DFT results

Task: estimate the DFT-LDA result for a Sn substitutional on Ga (SnGa) in ordered Al0.75Ga0.25N (space group Pm-3m) (1 out of 4) (remark: doubtful).
Answer: net spin moment of the cell 0.000 μB and largest spin moment on one atom 0.000 μB

Q: What does PBE+D3(BJ) give for the (11-20) face of AlGaAsSb (space group P3m1) (8.4-Å-thick slab)?
A: The surface energy is 0.7 J/m2.